Simulation summary

* V_O with 2 added F near the a-Al2O3/a-InGaZnO4 interface, a-InGaZnO4 side of interface 2, d = 2.5 Å: r2SCAN (remark: one site in one model; includes a wider rearrangement of the stack; not checked against measurements) binding energy (positive if bound) relative to 2 separate atoms of interstitial F 6.3 Å into the amorphous InGaZnO4 (Fermi level at the CBM of amorphous InGaZnO4) 2.00 eV